First-principles data

1. AgAuS2 [C2/m, No. 12], at T = 300 K: r2SCAN+rVV10 lattice thermal conductivity 3.8 W/(m K), isotopically pure lattice thermal conductivity 3.8 W/(m K), lattice thermal conductivity in 100 nm grains 3.2 W/(m K), lattice thermal diffusivity 2.0 mm²/s, isochoric heat capacity 1.91 MJ/(m³ K), heat capacity weighted anharmonic linewidth percent of frequency 2.1
2. AsFMnSr [P4/nmm, No. 129], at T = 300 K: DFT-r2SCAN frequency below which heat is carried in 100 nm grains (50%) 80 cm-1, frequency below which heat is carried in 100 nm grains (90%) 191 cm-1